DFT results

Task: estimate the r2SCAN with HSE06 band edges result for a lithium substitutional on magnesium in MgBaF4 (Cmc2_1) (in the growth that favours it most).
Answer: formation energy with Fermi level in mid gap -1.31 eV

Task: estimate the r2SCAN+rVV10 with HSE06 band edges result for the magnesium vacancy in MgY2Se4 spinel (in the growth that favours it most).
Answer: formation energy with Fermi level in mid gap 1.45 eV

Task: estimate the r2SCAN with HSE06 band edges result for calcium on the zinc site in Zn2CuCa2P3 (P6_3/mmc) (in the growth that favours it most).
Answer: formation energy with Fermi level in mid gap 1.27 eV

Q: What does r2SCAN with HSE06 band edges give for a carbon substitutional on oxygen in PdCaP2O7 (Imma) (site 16j at 0.22 0.14 0.44, in the growth that favours it most) (remark: further charges may be stable)?
A: The formation energy with Fermi level in mid gap is 6.58 eV.